DFT results

Pd3In (Pm-3m, No. 221) | r2SCAN+SOC | calculated band gap: 0.00 eV
Lu2Ti2O7 (C2/m, No. 12) | TASK | calculated band gap: 4.64 eV